Simulation summary

We ran mBJ on InAl4GaSe5S in Cm and found that its hole mass (harmonic mean over directions) is 0.575 m_e. When Ca₄Ag₂BiSbS₈ in C2/m is calculated with TM, the hole mass (harmonic mean over directions) is 0.585 m_e. We ran DFT (PBEsol) on ScIn₂AlN₄ in R3m (remark: doubtful) and found that its hole mass (harmonic mean over directions) is 0.604 m_e. We ran rev-vdW-DF2 on ordered As₂S₁.₅Te₁.₅ in Cm and found that its hole mass (harmonic mean over directions) is 0.296 m_e. When ordered Hg₀.₅Zn₀.₅Se in Cm is calculated with r²SCAN+rVV10, the hole mass (harmonic mean over directions) is 0.093 m_e. We ran mBJ on Hg₂Zn₈S₂Te₅Se₃ in C2 and found that its hole mass (harmonic mean over directions) is 0.394 m_e and its median energy of the optical transitions is 5.472 eV. We ran r2SCAN meta-GGA on Ca₃Al₂O₆ in I4/mmm and found that its hole mass (harmonic mean over directions) is 1.038 m_e. We ran r2SCAN meta-GGA on CdTiTeO6 in P312 (remark: doubtful) and found that its hole mass (harmonic mean over directions) is 2.078 m_e. We ran DFT-LDA on ordered Al₁.₅Ga₂.₅C₃ in Pm and found that its hole mass (harmonic mean over directions) is 0.477 m_e and its median energy of the optical transitions is 4.945 eV. When SrPtO₃ in R3̄ is calculated with r2SCAN meta-GGA, the hole mass (harmonic mean over directions) is 3.808 m_e. We ran HSE06 hybrid DFT on Na₃Ba₃SbBi₂ in P6̄2m and found that its hole mass (harmonic mean over directions) is 0.224 m_e. We ran rVV10 on a 2D sheet of SiSbSe₃ in R3̄ (1 layer thick) and found that its hole mass (harmonic mean over directions) is 0.706 m_e. When Hg₂AlGa₃Se₄ in Cm is calculated with r2SCAN meta-GGA, the hole mass (harmonic mean over directions) is 0.444 m_e, the shear modulus (Hill average) is 10.88 GPa, the Young's modulus (Hill average) is 27.62 GPa, the highest zone-centre vibration of the computed cell is 401.6 cm⁻¹, the energy of mixing from HgGa2Se2 and HgAl2Se2 in the C2/m structure is -6.211 meV/atom and the Poisson's ratio (Hill average) is 0.269. When CsRb₃Tl₂Cl₁₀ in Pmm2 is calculated with DFT (PBEsol) (remark: doubtful), the hole mass (harmonic mean over directions) is 1.657 m_e. When Fr2Na3I5 in C2/m is calculated with r2SCAN meta-GGA (remark: doubtful), the hole mass (harmonic mean over directions) is 1.141 m_e. When AlSiTe in R3̄m is calculated with DFT-LDA, the hole mass (harmonic mean over directions) is 0.307 m_e. We ran r2SCAN meta-GGA on Rb₆TeSF₂ in Fm3̄m and found that its hole mass (harmonic mean over directions) is 1.081 m_e, its shear modulus (Hill average) is 13.16 GPa, its Young's modulus (Hill average) is 32.94 GPa, its Poisson's ratio (Hill average) is 0.252, its longitudinal speed of sound in a polycrystal is 3.273 km/s and its transverse speed of sound in a polycrystal is 1.885 km/s. We ran r²SCAN+D3(BJ)-ATM on MgCd3Se4 in P-43m and found that its hole mass (harmonic mean over directions) is 0.334 m_e and its energy of mixing from CdSe and MgSe in the F-43m structure is 1.843 meV/atom. We ran DFT-LDA on LiVSe2 in R3m and found that its hole mass (harmonic mean over directions) is 1.274 m_e. When ordered Ru₂Si₂.₂₅Ge₀.₇₅ in C2 is calculated with r2SCAN meta-GGA (remark: doubtful: the cells may differ in a second way, such as a distortion that only some of them made, so their differences needn't come from the stated change), the hole mass (harmonic mean over directions) is 0.313 m_e. When a sheet of LaH2I in R-3m (1 layer) is calculated with r²SCAN+rVV10, the hole mass (harmonic mean over directions) is 2.378 m_e. When VSeSN₃Cl₂ in P1̄ is calculated with r²SCAN+D3(BJ), the hole mass (harmonic mean over directions) is 2.631 m_e and the energy of mixing from VS2N3Cl2 and VSe2N3Cl2 in the P-1 structure is -16.02 meV/atom. When KRbSn₂O₃ in R3̄m is calculated with HSE06 hybrid DFT, the hole mass (harmonic mean over directions) is 0.245 m_e. We ran vdW-DF2 on Pb₅SSe₂Te₂ in Immm (remark: doubtful) and found that its hole mass (harmonic mean over directions) is 0.128 m_e. When a sheet of WSSe in Pnma (3 layers) is calculated with rVV10, the hole mass (harmonic mean over directions) is 0.866 m_e. We ran TM on SnZnTe₂ in P6₃mc (remark: doubtful: the gap is so narrow that the bands may be inverted) and found that its hole mass (harmonic mean over directions) is 0.285 m_e. We ran DFT (PBEsol) on Cs₂SrMnBr₆ in P3̄m1 (remark: doubtful) and found that its hole mass (harmonic mean over directions) is 2.496 m_e. We ran rVV10 on a 2D sheet of Sn₃Ge₂S₅Se₅ in Cm (1 layer thick) and found that its hole mass (harmonic mean over directions) is 0.513 m_e. When ordered InTe₀.₅Se₀.₅ in Cm is calculated with r²SCAN+D3(BJ) (remark: doubtful: it relaxed to a cell whose proportions differ from the given one's by over 8%), the hole mass (harmonic mean over directions) is 0.274 m_e. We ran HSE06 hybrid DFT on RbNaCuP in P21/m and found that its hole mass (harmonic mean over directions) is 1.362 m_e. We ran r²SCAN+D4 on FrTlCl₃ in Fm3̄m and found that its hole mass (harmonic mean over directions) is 0.612 m_e. When SrSc₂S₃O in Cmc2₁ is calculated with r2SCAN meta-GGA, the hole mass (harmonic mean over directions) is 0.778 m_e and the energy of mixing from SrSc2O4 and SrSc2S4 in the Cmcm structure is 81.51 meV/atom.